{"compound": "NbNiAl₂", "space_group": "P4/mmm, #123", "method": "PET-OMat-S (machine-learned potential)", "bulk modulus B0 [GPa]": 154}
{"compound": "Nb10Ge7", "space_group": "P-31m", "system": "(10-10) surface, 13.4 Å film", "method": "GGA-PBEsol", "surface energy σ [J/m²]": 2.12}
{"compound": "Nb6Co2BiSb", "space_group": "Pm", "method": "DFT-LDA", "remark": "doubtful: it includes the strain energy of another functional's geometry", "E_mix (ref. Nb₃CoBi and Nb₃CoSb, both P21/m) [meV per atom]": 2.357}
{"compound": "TiMnFe4", "space_group": "F-43m", "system": "Sc substituting for Ti, 1 in 4", "method": "PBEsol+DMFT", "largest long-lived d-shell local moment in the paramagnetic state [μB]": 3.569, "largest unscreened (instantaneous) d-shell local moment [μB]": 3.725}
{"compound": "W₂Mo₃ (110) surface", "space_group": "I4/mmm, #139", "system": "film thickness 8.9 Å", "method": "HSE06 hybrid DFT", "electron work function [eV]": 4.80}
{"compound": "ZrGeSeTe₃", "space_group": "Cmc2₁, #36", "system": "two-dimensional structure, thickness 1 layer", "method": "r2SCAN+D3(BJ)", "ionization potential [eV]": 5.07}
{"compound": "Rh2NiAl3", "space_group": "P4/mmm", "method": "HSE12s", "density of states within about 0.4 eV of the Fermi energy [states/eV per atom]": 0.260}
{"compound": "Pt₅Ge (110) surface", "space_group": "C2/m, #12", "system": "film thickness 8.9 Å", "method": "r2SCAN meta-GGA", "electron work function [eV]": 5.41}
{"compound": "Mg₂Pd₃Si", "space_group": "R3̄m, #166", "system": "neutral palladium-on-silicon antisite, 24-atom supercell, referenced to the pure elements", "method": "r2SCAN meta-GGA", "E_f [eV]": 1.81}
{"compound": "Hf₃ZrN₂", "space_group": "P3̄m1, #164", "system": "neutral nitrogen interstitial, 36-atom supercell, referenced to the pure elements", "method": "GGA-PBEsol", "E_f [eV]": -3.78}
{"compound": "Ta₅W₄Zn", "space_group": "P4/mmm, #123", "method": "HSE06 hybrid DFT", "density of states within about 0.2 eV of the Fermi energy [states/eV per atom]": 0.540}
{"compound": "Na2CrO4", "space_group": "I-42m", "system": "(100) surface, 5.5 Å film", "method": "r2SCAN+rVV10", "theoretical smallest valence-to-conduction band gap at the same k-point [eV]": 3.371}
{"compound": "NaZr₂AsTe₂", "space_group": "R3̄m, #166", "method": "PET-OMat-S (machine-learned potential)", "bulk modulus B0 [GPa]": 54}
{"compound": "Ba3WO6", "space_group": "C2/m", "system": "(010) surface, 9.1 Å film", "method": "HSE06 hybrid DFT", "average nearest-neighbor distance ⟨dNN⟩ [Å]": 2.119, "slab thickness d between the centres of the outermost atoms [Å]": 8.550, "minimum nearest-neighbour distance [Å]": 1.806}
{"compound": "VRh₃ (311) surface", "space_group": "Pm3̄m, #221", "system": "film thickness 6.8 Å", "method": "HSE12s", "density of states within about 0.2 eV of the Fermi energy [states/eV per atom]": 0.704}
{"compound": "HfZrCl₄Br₄", "space_group": "P2, #3", "method": "HSE06+D3(BJ)", "enthalpy of formation [eV per atom]": -1.89}
{"compound": "MoMn₂Ga (110) surface", "space_group": "Fm3̄m, #225", "system": "film thickness 4.1 Å", "method": "GGA-PBEsol", "remark": "doubtful", "electron work function [eV]": 4.75}
{"compound": "HfZrTaS₆", "space_group": "Cm, #8", "method": "rev-vdW-DF2", "enthalpy of formation [eV per atom]": -1.52}
{"compound": "SrSnF₆", "space_group": "R3̄m, #166", "method": "HSE06 hybrid DFT", "theoretical Eg [eV]": 7.21}
{"compound": "Ag₂In", "space_group": "P6̄m2, #187", "method": "r2SCAN meta-GGA", "lattice parameter a [Å]": 3.087, "cell length c [Å]": 28.20}
{"compound": "Sr₂InReO₆ (010) surface", "space_group": "P2₁/c, #14", "system": "film thickness 11.5 Å", "method": "HSE06 hybrid DFT", "electron affinity [eV]": 3.42}
{"compound": "PdSe2", "space_group": "Pa-3", "method": "rMS-RPBEl", "enthalpy of formation [eV per atom]": -0.15}
{"compound": "WMoO₄", "space_group": "P6̄m2, #187", "system": "neutral molybdenum-site vacancy, (0001) biaxial strain ε = +2%, 24-atom cell, relative to the pure elements", "method": "DFT-LDA", "remark": "doubtful: it includes the strain energy of another functional's geometry", "E_f [eV]": 6.38}
{"compound": "ZrF₄ (zirconium(IV) fluoride)", "system": "neutral zirconium-site vacancy in a sheet, cell size N_atoms = 40", "method": "HSE06 hybrid DFT", "theoretical largest gap near EF [eV]": 4.005, "theoretical HOMO-LUMO gap [eV]": 0.514, "net magnetic moment of the simulation cell (spin only) [μB]": 4, "maximum atom-resolved spin moment [μB]": 0.508}